| crystal | symmetry | system | functional | remark | result |
|---|---|---|---|---|---|
| rhombohedral LiSbS2 | No. 166 | - | rev-vdW-DF2 | - | volume 20.2 Å3/atom |
| triclinic Ba3Pt3F16 | No. 2 | - | HSE06 | - | theoretical electronic band gap 3.12 eV |
| tetragonal LaEuOF3 | No. 129 | - | r2SCAN | - | formation energy per atom -4.12 eV atom⁻¹ |
| Rb2AuSb | Cmcm | - | HSE06 | - | theoretical electronic band gap 1.68 eV |
| Mg2H2O | P-3m1 | - | HSE06 | - | theoretical electronic band gap 5.59 eV |
| PbU2O4Cl4 | C2/m | - | r2SCAN+rVV10 | - | magnetization M 0.00 μB per atom |
| tetragonal GdCo2Si2 | No. 139 | - | r2SCAN | - | shear modulus 105.1 GPa; elastic modulus 256 GPa |
| SmMoO4Cl | C2/m | - | r2SCAN | 4f moments left out | magnetization M 0.00 μB per atom |
| monoclinic YAs2P3 | No. 11 | - | r2SCAN | - | formation energy per atom -0.52 eV atom⁻¹ |
| tetragonal TaNiPt2 | No. 139 | - | r2SCAN | - | calculated density 18.06 g/cm3; atomisation energy per atom 6.68 eV atom⁻¹; DOS(EF) 0.39 per eV per atom |
| Tl3Cl5 | P-42m | - | r2SCAN+rVV10 | - | magnetization M 0.00 μB per atom |
| D03 Fe3Ni | - | - | r2SCAN | - | calculated density 8.10 g/cm3; energy above the convex hull of competing phases 26 meV per atom; atomisation energy per atom 4.70 eV atom⁻¹; DOS(EF) 0.69 per eV per atom |
| cubic NpTc2Al | No. 225 | - | r2SCAN | - | calculated density 11.64 g/cm3; energy above the convex hull of competing phases 49 meV per atom; atomisation energy per atom 5.41 eV atom⁻¹; DOS(EF) 1.06 per eV per atom |
| CsGeBr3 | Pmn21 | - | r2SCAN+rVV10 | - | volume 37.3 Å3/atom |
| orthorhombic CrNi3B5 | No. 63 | without spin polarization | r2SCAN | - | calculated density 6.73 g/cm3; atomisation energy per atom 5.63 eV atom⁻¹; DOS(EF) 0.37 per eV per atom |
| MnNbO4 | I41md | - | PBE+U | - | theoretical electronic band gap 1.32 eV |
| monoclinic MgPtS2 | No. 12 | - | HSE06 | - | theoretical electronic band gap 1.80 eV |
| Mn3NiPd2As3 | Amm2 | - | r2SCAN | - | magnetization M 0.00 μB per atom |
| NaAuBe2As2 | P-3m1 | - | HSEsol | - | magnetization M 0.00 μB per atom |
| orthorhombic lithium aluminum disulfide | No. 33 | - | G₀W₀@r2SCAN | - | offset of the lowest direct bandgap above the fundamental bandgap in one-shot GW before excitonic corrections 0.02 eV |
| monoclinic CsPbBi | No. 7 | - | HSE06 | - | theoretical electronic band gap 1.07 eV |
| trigonal GeAs4Te7 | No. 156 | - | optB86b-vdW | - | volume 27.4 Å3/atom |
| triclinic CuCr2O4(SO4)2 | No. 2 | - | r2SCAN | - | maximum on-site magnetic moment 2.17 μ_B; saturation magnetisation μ_0M_s 0.05 T; energy of the lowest non-ferromagnetic order relative to the ferromagnetic state -86 meV per magnetic atom |
| rhombohedral Li4PtSn3 | No. 166 | - | r2SCAN | - | formation energy per atom -0.41 eV atom⁻¹ |